DFT results

rev-vdW-DF2 gives the band of the Si-O stretch of OH bonded to Si (mixed with the motion of the slab's own bonds; 2 modes per cell) at the reacting site after the step O-HfI3* + H2O → O-HfI2(OH)* + HI (earlier: HfI4 binds at O-H and loses I as HI) on Q³ α-cristobalite SiO$_2$(101) surface (4.9 SiOH nm⁻²) (supercell cross-section 1.6 nm²) (remark: such values missed their lab check in r2SCAN+rVV10; the product may have lower forms) a harmonic freq. (intensity-weighted avg.) of 952 cm-1.
r²SCAN+rVV10 gives the band of the C-O stretch of CO bonded to Ru (the higher in wavenumber of 2 such; one mode per cell) at the reacting site after the step Ru(chd)(CO)3 → Ru(chd)(CO)2* + CO (chd = 1,3-cyclohexadiene) on hydroxylated α-Al$_2$O$_3$(0001) surface with 15.3 bridging OH groups per nm² (supercell cross-section 1.4 nm²) (remark: such values missed their lab check in r2SCAN+rVV10; the product may have lower forms) a harmonic vibrational wavenumber ν̃ of 2023 cm-1 and a harmonic freq. (deuterated, H → D) of 2022 cm-1.
r²SCAN+rVV10 gives the band of the symmetric C-H stretch of CH3 bonded to N (5 modes per cell) at the reacting site after the step HfCp(NMe2)3 → Hf(C5H5)(NMe2)2* + NMe2* on bare Si(100), with buckled dimers (p(2×2)) (1.2 nm² cell) (remark: the product may have lower forms) a harmonic freq. (intensity-weighted avg.) of 2952 cm-1, an anharmonic frequency (Morse estimate) of 2814 cm-1 and a harmonic freq. (deuterated, H → D) of 2119 cm-1.
rev-vdW-DF2 predicts that the band of the bend of OH bonded to Ga and In (the highest in wavenumber of 3 such; one mode per cell) at the reacting site before the step O-H* + AlMe3 → O-AlMe2* + CH4 on amorphous InGaZnO4 with 6.9 OH per nm² (1.2 nm² cell) (remark: such values missed their lab check in r2SCAN+rVV10; one small patch, and a learned potential made the glass) has a harmonic vibrational wavenumber ν̃ of 1042 cm-1.
PBEsol gives the band of the antisymmetric C-H stretch of CH2 bonded to two C (one mode per cell) at the reacting site after the step Ru(chd)(CO)3 → Ru(chd)(CO)2* + CO (chd = 1,3-cyclohexadiene) on β-Si$_3$N$_4$(0001) (NH$_2$: 6.0 nm⁻², NH: 6.0 nm⁻²) (supercell cross-section 1.5 nm²) (remark: such values missed their lab check in r2SCAN+rVV10; the product may have lower forms) a harmonic vibrational wavenumber ν̃ of 2944 cm-1.
rev-vdW-DF2 gives the band of the antisymmetric Hf-O stretch of OH bonded to two Hf (4 modes per cell) on aminated monoclinic HfO$_2$(001) with 3.8 bridging NH$_2$ and 3.8 bridging OH per nm² (supercell cross-section 1.1 nm²) (remark: such values missed their lab check in r2SCAN+rVV10; less sure, as it couples to atoms that were held) a harmonic freq. (intensity-weighted avg.) of 513 cm-1.